Task: estimate the r2SCAN result for TiV2C (P4/nmm).
Answer: root mean square Fermi velocity 2.38 10⁵ m/s

Task: estimate the r2SCAN result for intermetallic MoRh₂ (Pnma).
Answer: root mean square Fermi velocity 3.43 10⁵ m/s, a-axis plasma energy ħω_p 4.51 eV, intraband plasma frequency for b-axis polarisation 3.36 eV and intraband plasma frequency for c-axis polarisation 3.53 eV

Q: What does r2SCAN give for the calcium hafnium nitride CaHf₃N₄ (Cmmm)?
A: The root mean square Fermi velocity is 9.22 10⁵ m/s, the a-axis plasma energy ħω_p is 6.26 eV, the intraband plasma frequency for b-axis polarisation is 5.92 eV and the intraband plasma frequency for c-axis polarisation is 5.98 eV.

Q: What does r2SCAN give for the chromium boride Cr₂B (I4/mcm)?
A: The root mean square Fermi velocity is 2.99 10⁵ m/s, the a-axis plasma energy ħω_p is 3.48 eV, the intraband plasma frequency for b-axis polarisation is 3.48 eV and the intraband plasma frequency for c-axis polarisation is 5.31 eV.